Simulation summary

Formula & Space group & Case & Functional & Remark & Result \\
\hline
amorphous Ga-Zn oxide (Ga:Zn = 5:1) & - & O atom (neighbours Ga at 1.83 Å (which has 4 O), Ga at 1.92 Å (4 O), Zn at 1.98 Å (4 O); 2.48 Å from the defect) at an O vacancy holding one H (charge +1; as H on metal; the missing O was bonded to 3 Ga; nearest metals Ga at 1.8 Å, Ga at 2.3 Å, Ga at 3.1 Å, Zn at 3.1 Å and Ga at 3.5 Å) & LAK ΔSCF on r2SCAN geometries & not checked against measurements; a learned potential made the glass; without the cell's charged background, about 0.2 eV higher per unit of positive charge & O 1s binding energy relative to the average for oxygen in the defect-free film 0.19 eV \\
α-quartz SiO$_2$(10$\bar{1}$0) with 7.6 vicinal silanols per nm² & - & O atom (bonded to O and Si of the surface) of reacted atomic O (turned into HO2 (with OH from the slab, on Si)), surface concentration Γ = 0.76 nm⁻² & r2SCAN ΔSCF on r2SCAN+rVV10 geometries & not checked against measurements; other products may be lower; less sure, as electrons probably drifted into a level that the hole pulls down & shift in O 1s core ionisation energy relative to oxygen attached to 2 H in H$_2$O gas -0.53 eV; final-state contribution to the O 1s core-level shift relative to O bonded to 2 H in gas-phase H$_2$O -2.51 eV \\
amorphous In-Ga-Zn-O (In:Ga:Zn = 10:1:1) & - & O atom (neighbours In at 2.14 Å (which has 5 O), In at 2.15 Å (5 O), In at 2.26 Å (6 O), In at 2.40 Å (5 O); 2.37 Å from the defect) at an O vacancy (charge +2; the missing O was bonded to 4 In; nearest metals In at 2.1 Å, In at 2.2 Å, In at 2.5 Å, In at 2.6 Å and Zn at 3.4 Å) & HSE06 ΔSCF on r2SCAN geometries & not checked against measurements; a learned potential made the glass; without the cell's charged background, about 0.2 eV higher per unit of positive charge & O 1s binding energy relative to the average for oxygen in the defect-free film 0.22 eV \\
A-lanthanum(III) oxide & - & chromium at the lanthanum position, charge +3, atom: O with 1 Cr at 1.65 Å and 3 La at 2.76 to 3.23 Å, 1.6 Å from the defect & PBEsol ΔSCF on r2SCAN geometries & such values missed their lab check; less sure, as charge may have moved towards the hole & oxygen 1s core-electron binding energy minus its value at the same site in the defect-free lattice 2.30 eV; O 1s BE shift referenced to the mean over O sites in the pristine host 2.43 eV \\
ZrO$_2$ on SiO$_2$ (both amorphous) & - & O atom (bonded to 1 H at 0.97 Å and 3 Zr at 2.16 to 2.37 Å; bonded to the added H; 4.5 Å into the amorphous ZrO2 from the interface) at interstitial H (charge +1; 4.6 Å into the amorphous ZrO2 from the interface) in a stack & r2SCAN ΔSCF on HSE06 geometries & atoms' shifts narrowly missed their lab check; one small model of the interface & ΔBE (O 1s, same atom, with defect minus without) 2.38 eV \\
a-InZnO (In:Zn = 1:1) & - & O atom (of a hydroxyl; neighbours Zn at 2.00 Å (which has 4 O), In at 2.20 Å (5 O), In at 2.22 Å (5 O); H at 1.009 Å; 1.01 Å from the defect) at an O vacancy holding two H (charge +2; as one H on metal and a hydroxyl; the missing O was bonded to 2 In and 2 Zn; nearest metals Zn at 1.9 Å, In at 2.1 Å, Zn at 2.6 Å, In at 3.0 Å and In at 3.6 Å) & LAK ΔSCF on r2SCAN geometries & a learned potential made the glass; without the cell's charged background, about 0.2 eV higher per unit of positive charge & O 1s binding energy relative to the average for oxygen in the defect-free film 1.75 eV \\
a-InGaO (In:Ga = 1:2) & - & O atom (of a hydroxyl; neighbours In at 2.17 Å (which has 5 O), In at 2.19 Å (6 O); H at 0.979 Å; 0.98 Å from the defect) at an O vacancy holding two H (charge +2; as one H on metal and a hydroxyl; the missing O was bonded to 2 Ga; nearest metals Ga at 1.8 Å, Ga at 2.0 Å, Ga at 2.7 Å, In at 3.3 Å and In at 3.5 Å) & LAK ΔSCF on r2SCAN geometries & a learned potential made the glass; without the cell's charged background, about 0.2 eV higher per unit of positive charge & O 1s binding energy relative to the average for oxygen in the defect-free film 1.10 eV \\
amorphous In-Ga-Zn-O (In:Ga:Zn = 1:3:2) & - & O atom (neighbours Ga at 1.83 Å (which has 4 O), Ga at 1.88 Å (4 O), Zn at 2.03 Å (4 O)), quenched sample no. 6, free of defects & HSE06 ΔSCF on r2SCAN geometries & not checked against measurements; a learned potential made the glass & O 1s binding energy relative to the average for oxygen in the defect-free film 0.14 eV \\
Al$_2$O$_3$ on InGaZnO$_4$ (both amorphous) & - & O atom (bonded to 2 Ga at 1.83 to 2.12 Å and 2 Zn at 2.00 to 2.03 Å; 1.8 Å from the defect's centre; 3.8 Å into the amorphous InGaZnO4 from the interface) at an O vacancy (charge +2; 3.9 Å into the amorphous InGaZnO4 from the interface) in a stack & PBEsol ΔSCF on HSE06 geometries & atoms' shifts narrowly missed their lab check; one small model of the interface; includes a wider rearrangement of the stack; an unsure alignment & O 1s CLS vs. mean BE inside defect-free a-InGaZnO$_4$ 0.40 eV; initial-state O 1s CLS vs. the mean line of the defect-free a-InGaZnO$_4$ interior 0.22 eV; final-state term in ΔE$_B$(O 1s), taking the interior mean of the defect-free amorphous InGaZnO$_4$ as zero 0.18 eV \\
amorphous HfO2 with 6.7 F per nm² & - & O atom (bonded to H and O, and to Hf of the surface; donating an H bond to F; one of 2 alike) of intact adsorbed H2O2, coverage 0.84 per nm² & PBEsol ΔSCF on r2SCAN+rVV10 geometries & not checked against measurements; one small patch, and a learned potential made the glass; the surface is metastable, as it has a lower form; a bond of the surface opens; less sure, as electrons probably drifted into a level that the hole pulls down & chemical shift ΔE$_b$ of the O 1s photoelectron line, referred to O attached to H and a second O in gas-phase H$_2$O$_2$ -0.39 eV \\
monoclinic HfO2(001) on amorphous SiO2 & - & O atom (bonded to 2 Si at 1.70 to 1.71 Å and 1 Hf at 2.43 Å; 1.6 Å from the defect's centre; 0.5 Å into the amorphous SiO2 from the interface) at an O vacancy (charge +2; 0.6 Å into the amorphous SiO2 from the interface) in a stack & r2SCAN ΔSCF on HSE06 geometries & atoms' shifts narrowly missed their lab check; one small model of the interface; atoms move off their sites & ΔBE (O 1s, same atom, with defect minus without) 2.72 eV \\
bixbyite In2O3 & Ia-3 & Ga on In's site next to a vacancy of In, charge -1, on the In site with 6 O at 2.13 to 2.23 Å, atom: O with 1 O at 1.50 Å and 2 In at 2.26 to 2.29 Å, 1.9 Å from the defect & PBEsol ΔSCF on r2SCAN geometries & such values missed their lab check & ΔBE(O 1s) vs. defect-free bulk 0.99 eV \\
($\bar{1}$11)-oriented monoclinic ZrO$_2$ after surface hydroxylation (4.5 × 10¹⁴ OH/cm² in bridging sites) & - & O atom (in C12H10Co2O6; bonded to C; one of 5 alike) of reacted dicobalt hexacarbonyl tert-butylacetylene (rearranged), surface concentration Γ = 0.75 nm⁻² & PBEsol ΔSCF on r2SCAN+rVV10 geometries & not checked against measurements; other products may be lower; less sure, as electrons probably drifted into a level that the hole pulls down & core-level O 1s binding-energy shift (relative to O bonded to C in gaseous CCTBA) -0.81 eV \\
amorphous Ga-Zn oxide (Ga:Zn = 1:5) & - & O atom (neighbours Ga at 1.80 Å (which has 3 O), Ga at 1.86 Å (4 O), Zn at 1.99 Å (4 O); 2.76 Å from the defect) at an O vacancy (charge +2; the missing O was bonded to 2 Ga and 1 Zn; nearest metals Ga at 2.1 Å, Zn at 2.6 Å, Zn at 3.0 Å, Ga at 3.3 Å and Zn at 3.4 Å) & r2SCAN ΔSCF & not checked against measurements; a learned potential made the glass; without the cell's charged background, about 0.2 eV higher per unit of positive charge & O 1s binding energy relative to the average for oxygen in the defect-free film 0.87 eV \\
model of the nitrided Si(001)–SiO$_2$ interface & - & O atom (bonded to 2 Si at 1.62 to 1.64 Å with an angle of 129°; 2.8 Å from the defect's centre; 4.9 Å into the amorphous SiO2 from the interface) at a Si dangling bond (backed by three O) with added OH (charge 0; 5.4 Å into the amorphous SiO2 from the interface) in a stack & PBEsol ΔSCF on HSE06 geometries & atoms' shifts narrowly missed their lab check; one small model of the interface & O 1s CLS vs. mean BE inside defect-free a-SiO$_2$ 0.37 eV; initial-state O 1s CLS vs. the mean line of the defect-free a-SiO$_2$ interior 0.43 eV; final-state term in ΔE$_B$(O 1s), taking the interior mean of the defect-free amorphous SiO$_2$ as zero -0.06 eV \\
monoclinic gallia & - & complex formed by indium at the gallium position and zinc at the gallium position, charge -1, on the Ga site with 6 O at 1.94 to 2.07 Å, atom: O with 2 Ga at 1.84 to 2.01 Å, 1 In at 2.12 Å and 1 Zn at 2.21 Å, 2.1 Å from the defect & HSE06 ΔSCF on r2SCAN geometries & such values missed their lab check & oxygen 1s core-electron binding energy minus its value at the same site in the defect-free lattice -0.79 eV; O 1s BE shift referenced to the mean over O sites in the pristine host -0.69 eV \\